r2SCAN predicts that KLuTe4 in P4/nbm has a calculated bandgap energy of 0.25 eV. HSE06+D3(BJ) gives VN$_{2}$S$_{6}$ in R3, no. 146 (remark: doubtful: it includes the strain energy of another functional's geometry) an E$_{form}$ of 0.11 eV atom⁻¹. HSE06 predicts that Ce3GeN in Pm-3m (remark: doubtful: it includes the strain energy of another functional's geometry) has an E$_{form}$ of -1.33 eV atom⁻¹. r2SCAN predicts that FeCoPd4Ni5 in Cm (+1.5% biaxial strain in the (001) plane) has an electronic DOS in a window of about ±0.4 eV centered on the Fermi energy of 0.843 states/eV per atom, a degree of spin polarisation around E$_{F}$ of -66.90 %, a maximum local spin moment of 3.288 Bohr magnetons, a strain energy of 4.380 meV/atom and a ⟨σ$_{∥}$⟩ (tension positive) of 3.591 GPa. PET-OMat-S (machine-learned potential) predicts that Sc2TiZnN in P4/mmm (-4.5% uniaxial strain along [001], other dimensions held) has a strain energy of 28.11 meV/atom and an applied uniaxial stress (σ > 0 for tension) of -13.15 GPa. r2SCAN gives Ti$_{4}$PtNiAl$_{6}$ in Imm2, no. 44 ((001) biaxial strain, ε = +1%) an electronic DOS in a window of about ±0.4 eV centered on the Fermi energy of 0.668 states/eV per atom, a strain energy of 2.276 meV/atom and a ⟨σ$_{∥}$⟩ (tension positive) of 2.246 GPa. r2SCAN predicts that Hf3Ti3CoSeS in P-6 (+1.6% biaxial strain in the (0001) plane) has a calculated bandgap energy of 0.00 eV. r2SCAN gives Fe3AlB4 in Pmmm a net magnetic moment μ of 0.52 Bohr magnetons per atom. rev-vdW-DF2 gives B$_{4}$N$_{2}$PSb in Cm, no. 8 ((100) biaxial strain, ε = -2%) a mean atomic volume of 11.2 A^3/atom. HSE06 predicts that ordered PbSn$_{0.5}$Si$_{0.5}$Sb$_{2}$ in I$\bar{4}$, no. 82 (at 3 GPa) has a calculated bandgap energy of 0.00 eV. HISS gives Ag4SnSiS6 in Cm (+4.5% shear strain between [100] and [010]) a calculated bandgap energy of 1.50 eV. PBEsol+D3(BJ) gives AgHg$_{2}$GaTe$_{4}$ in I$\bar{4}$2m, no. 121 ((001)-plane biaxial strain: -2.25%, cell clamped out of plane) a strain energy of 11.24 meV/atom and a ⟨σ$_{∥}$⟩ (tension positive) of -2.814 GPa. r2SCAN+D3(BJ) gives YPd$_{2}$Al in P6$_{3}$/mmc, no. 194 ((0001)-plane biaxial strain: +2%, cell clamped out of plane) a calculated bandgap energy of 0.00 eV. r2SCAN predicts that Cu$_{2}$ZnSnS$_{4}$ in Ama2, no. 40 (ε_[100] = +2.4%, uniaxial) has a distance from sulfur to the furthest atom in its first coordination sphere of 2.528 Å and an avg. transverse strain ε$_{T}$ of -0.845 %. SCAN gives CaMg$_{2}$Hf$_{9}$N$_{3}$ in P$\bar{3}$m1, no. 164 an electronic DOS in a window of about ±0.4 eV centered on the Fermi energy of 0.581 states/eV per atom. HISS gives C$_{10}$H$_{8}$N$_{2}$S$_{2}$ in P2$_{1}$/c, no. 14 (at 2 GPa) a calculated bandgap energy of 3.76 eV. GW (G0W0@PBEsol) gives Li$_{6}$TaBiO$_{8}$ in Fmm2, no. 42 (ε_[010] = -3%, uniaxial) a calculated bandgap energy of 4.33 eV. PET-OMat-S (machine-learned potential) gives MoCr$_{3}$Al$_{2}$C$_{2}$ in P3m1, no. 156 ((10$\bar{1}$0) biaxial strain, ε = +0.5%) a mean atomic volume of 11.8 A^3/atom. r2SCAN gives PuRu in Pm$\bar{3}$m, no. 221 (ε_[110] = +1.6%, uniaxial) (remark: doubtful; without LO-TO splitting) an ω$_{max}$(Γ) of 131 cm-1. HSE06 predicts that ZnRhSi$_{2}$ in P4/nmm, no. 129 (ε_[010] = +1.5%, uniaxial) has a calculated bandgap energy of 0.00 eV. N12 gives MgNbFeAl in F$\bar{4}$3m, no. 216 (remark: doubtful) an ε$_{∞}$ (isotropic average) of 33.22 and a n$_{∞}$ (orientational average) of 5.763. PET-OMat-S (machine-learned potential) gives FeCoNi$_{2}$ in Imm2, no. 44 a Voigt–Reuss–Hill shear modulus of 87.87 GPa, an aggregate Young's modulus Y (VRH) of 221.2 GPa, a Poisson's ratio (Voigt–Reuss–Hill average) of 0.259, a polycrystalline longitudinal sound velocity of 5.553 km/s, a speed of sound (shear waves, polycrystal) of 3.168 km/s and a Debye temperature derived from elastic moduli of 471.2 K. PET-OMat-S (machine-learned potential) gives NiAuAgIn in I$\bar{4}$m2, no. 119 (at 6 GPa) a mean atomic volume of 16.1 A^3/atom. PBEsol gives Mn$_{4}$Fe$_{2}$Pd$_{2}$CoNi$_{3}$ in I4mm, no. 107 a unit-cell parameter a of 3.896 Å, a lattice constant c of 19.43 Å, a volumetric mass density of 8.774 g/cm3 and a mean nearest-neighbor separation of 2.488 Å.